Simulation summary

Compound  Case  Method  Remark  (+2/+1) charge transition level above the VBM of GaN [eV]
V_N–2H complex near the Al2SiO5/GaN(0001) interface  1.5 Å into the GaN from interface 1, the Ga face, (0001), of GaN against Al2SiO5  TASK  one site in one model; a metastable level in HSE06; includes a wider rearrangement of the stack; its depth differs with its charge; the same calculation in HSE06 missed its lab check  0.34